Calculated properties

Task: estimate the MACE-MPA-0 (machine-learned potential) result for ordered Hf0.5Zr0.25Ti0.25N in Pmmm.
Answer: frequency of the lowest Γ-point optical mode (negative values denote imaginary frequencies) 93.42 1/cm

Q: What does DFT-PBEsol give for Cd3MgSTe3 in P3m1?
A: The frequency of the lowest Γ-point optical mode (negative values denote imaginary frequencies) is 22.54 1/cm, the orientation-averaged phonon thermal conductivity at 300 K is 2.993 W/mK, the phonon thermal conductivity κ_ph in the plane normal to c at 300 K is 3.256 W/mK, the lattice thermal conductivity κ_L along c at 300 K is 2.467 W/mK and the average κ_L at 300 K (isotopically pure) is 3.035 W/mK.

Task: estimate the DFT-r2SCAN result for Hf3ZrO8 in C2/m.
Answer: frequency of the lowest Γ-point optical mode (negative values denote imaginary frequencies) 84.66 1/cm

Q: What does DFT-PBEsol give for ordered Mg0.75Cd0.25Te0.25S0.75 in R3m (+1% axial strain in the [11-20] direction)?
A: The frequency of the lowest Γ-point optical mode (negative values denote imaginary frequencies) is 59.81 1/cm, the mean clamped-ion dielectric constant is 5.118 and the n_avg (long-wavelength limit, mean over directions) is 2.262.

Task: estimate the DFT-PBEsol result for SrRh2As2 in P3_221.
Answer: frequency of the lowest Γ-point optical mode (negative values denote imaginary frequencies) 82.42 1/cm

Task: estimate the DFT-r2SCAN result for Ga2Te5 in I4/m.
Answer: frequency of the lowest Γ-point optical mode (negative values denote imaginary frequencies) 64.29 1/cm, orientation-averaged phonon thermal conductivity at 300 K 2.898 W/mK, phonon thermal conductivity κ_ph in the plane normal to c at 300 K 2.233 W/mK, lattice thermal conductivity κ_L along c at 300 K 4.228 W/mK and average κ_L at 300 K (isotopically pure) 2.948 W/mK

Task: estimate the SevenNet-0 (machine-learned potential) result for Sn7Se5Te2 in R-3m (+2.25% shear strain between [11-20] and [0001]).
Answer: frequency of the lowest Γ-point optical mode (negative values denote imaginary frequencies) -40.98 1/cm

Q: What does PET-OMat-S (machine-learned potential) give for MoRuIrO6 in P3m1?
A: The frequency of the lowest Γ-point optical mode (negative values denote imaginary frequencies) is 144.6 1/cm.

Q: What does rVV10 give for VZr2S3Se3 in P3m1?
A: The frequency of the lowest Γ-point optical mode (negative values denote imaginary frequencies) is -80.88 1/cm.

Task: estimate the rVV10 result for HfSn2S6 in R-3 (under an applied pressure of 2 GPa).
Answer: frequency of the lowest Γ-point optical mode (negative values denote imaginary frequencies) 17.21 1/cm

Task: estimate the N12 result for ordered Zn0.25Hg0.75Te in Amm2.
Answer: frequency of the lowest Γ-point optical mode (negative values denote imaginary frequencies) 10.83 1/cm

Q: What does DFT-r2SCAN give for VNi2Sn in Fm-3m (in the NbNi2Sn lattice)?
A: The frequency of the lowest Γ-point optical mode (negative values denote imaginary frequencies) is 46.40 1/cm.

Task: estimate the DFT-PBEsol result for ordered FrTlI1.5Br0.5 in Pm.
Answer: frequency of the lowest Γ-point optical mode (negative values denote imaginary frequencies) 12.79 1/cm

Q: What does DFT-r2SCAN give for ordered Zr0.5Ti0.5PtSi in P-4m2 (biaxially strained by -0.8% in the (100) plane)?
A: The frequency of the lowest Γ-point optical mode (negative values denote imaginary frequencies) is 105.1 1/cm, the mean clamped-ion dielectric constant is 15.70 and the n_avg (long-wavelength limit, mean over directions) is 3.962.

Q: What does DFT-HSE06 give for BaPtInSn2 in Imm2?
A: The frequency of the lowest Γ-point optical mode (negative values denote imaginary frequencies) is 48.57 1/cm.

Task: estimate the PET-OMat-S (machine-learned potential) result for MgZrAuPd in F-43m.
Answer: frequency of the lowest Γ-point optical mode (negative values denote imaginary frequencies) 59.03 1/cm

Task: estimate the DFT-r2SCAN result for CdHgZn2S4 in R3m.
Answer: frequency of the lowest Γ-point optical mode (negative values denote imaginary frequencies) 24.71 1/cm and phonon thermal conductivity κ_ph in the plane normal to c at 300 K 2.094 W/mK

Task: estimate the SevenNet-0 (machine-learned potential) result for Sc2SnO in R-3m.
Answer: frequency of the lowest Γ-point optical mode (negative values denote imaginary frequencies) 85.92 1/cm

Q: What does DFT-HSE06 give for ordered Hf0.5Zr1.5Ni in P4mm?
A: The frequency of the lowest Γ-point optical mode (negative values denote imaginary frequencies) is 50.04 1/cm.

Q: What does DFT-PBEsol give for B4PAsSb2 in R3m (+0.5% axial strain in the [11-20] direction)?
A: The frequency of the lowest Γ-point optical mode (negative values denote imaginary frequencies) is 78.64 1/cm.

Task: estimate the PET-MAD-S 1.6+D3(BJ) (machine-learned potential) result for PdSe2I6 in P-1 (under an applied pressure of 4 GPa).
Answer: frequency of the lowest Γ-point optical mode (negative values denote imaginary frequencies) 33.99 1/cm

Task: estimate the PET-MAD-S 1.6+D3(BJ) (machine-learned potential) result for AlAsSiS in P3m1.
Answer: frequency of the lowest Γ-point optical mode (negative values denote imaginary frequencies) 89.57 1/cm, orientation-averaged phonon thermal conductivity at 300 K 33.13 W/mK, phonon thermal conductivity κ_ph in the plane normal to c at 300 K 47.53 W/mK, lattice thermal conductivity κ_L along c at 300 K 4.327 W/mK and average κ_L at 300 K (isotopically pure) 33.45 W/mK

Task: estimate the DFT-r2SCAN result for ordered Ba3In0.5Ga0.5O5 in I-42m (biaxially strained by +3% in the (001) plane).
Answer: frequency of the lowest Γ-point optical mode (negative values denote imaginary frequencies) -71.82 1/cm

Q: What does N12 give for CuHg2GaTe3S in Cm?
A: The frequency of the lowest Γ-point optical mode (negative values denote imaginary frequencies) is 32.10 1/cm.

Task: estimate the MACE-MPA-0 (machine-learned potential) result for PbSi6C2Ge5 in R3m.
Answer: frequency of the lowest Γ-point optical mode (negative values denote imaginary frequencies) 28.08 1/cm

Q: What does DFT-PBEsol give for 4H-ZnS in P6_3mc (-1.2% axial strain in the [11-20] direction)?
A: The frequency of the lowest Γ-point optical mode (negative values denote imaginary frequencies) is 54.77 1/cm, the orientation-averaged phonon thermal conductivity at 300 K is 33.64 W/mK, the phonon thermal conductivity κ_ph in the plane normal to c at 300 K is 33.72 W/mK, the lattice thermal conductivity κ_L along c at 300 K is 33.48 W/mK and the average κ_L at 300 K (isotopically pure) is 37.91 W/mK.
In the lab, unstrained ZnS (phase not stated) shows a thermal conductivity of 0.27 W/(cm K) (300 K, pulse method). In the lab, unstrained ZnS (wurtzite, P63mc) shows a thermal conductivity of 27 W/(m K) (in the basal plane). In the lab, unstrained ZnS (zincblende, F-43m) shows a thermal conductivity of 26.4 W/(m K) (273 K, mineral).

Task: estimate the DFT-r2SCAN result for ordered Hg0.5Zn0.5S in Pna2_1 (+2% (001) biaxial strain, out-of-plane dimension fixed).
Answer: frequency of the lowest Γ-point optical mode (negative values denote imaginary frequencies) 30.05 1/cm

Q: What does DFT-r2SCAN give for ZnMoN2 in P63/mmc (-1.5% biaxial strain in the (10-10) plane)?
A: The frequency of the lowest Γ-point optical mode (negative values denote imaginary frequencies) is 81.28 1/cm.

Task: estimate the MACE-MPA-0 (machine-learned potential) result for BeOsSi in I4mm.
Answer: frequency of the lowest Γ-point optical mode (negative values denote imaginary frequencies) 221.6 1/cm

Q: What does DFT-PBEsol give for Ir4PdPt3 in I4/mmm?
A: The frequency of the lowest Γ-point optical mode (negative values denote imaginary frequencies) is 76.84 1/cm.

Task: estimate the DFT-HSE06 result for AgAl2S3I in Cm (in the AgGa2S3I lattice).
Answer: frequency of the lowest Γ-point optical mode (negative values denote imaginary frequencies) 30.21 1/cm

Task: estimate the DFT-HSE06 result for NbPd4 in I4/m.
Answer: frequency of the lowest Γ-point optical mode (negative values denote imaginary frequencies) 128.5 1/cm